PBEsol on r²SCAN+rVV10 geometries run on substrate-free HfO2 film 8 cation layers thick, cut parallel to the (112) plane of the tetragonal P42/nmc crystal, Miller indices based on a 3.6 × 3.6 × 5.2 Å unit cell, relaxed in-plane lattice constants, areas taken before relaxation, unpassivated (remark: not checked against measurements) finished: ΔE_bulk of the parent phase relative to the m-phase (P21/c) = 134.8 meV per cation
PBEsol on r²SCAN+rVV10 geometries run on substrate-free Hf0.5Zr0.5O2 film 3 cation layers thick, cut parallel to the (110) plane of the tetragonal P42/nmc crystal, 3.6 x 3.6 x 5.2 Å reference cell for hkl, interleaved Hf and Zr planes, uncovered surfaces (remark: not checked against measurements) finished: ΔE_bulk of the parent phase relative to the m-phase (P21/c) = 106.6 meV per cation
PBEsol on r²SCAN+rVV10 geometries run on a free-standing (011) film of 8 cation layers cut from polar orthorhombic (Pca21) ZrO2, polar axis c, with 2 × (O replaced by 2 F) on each face per 38 Å² cell (remark: not checked against measurements) finished: ΔE_bulk of the parent phase relative to the m-phase (P21/c) = 52.3 meV per cation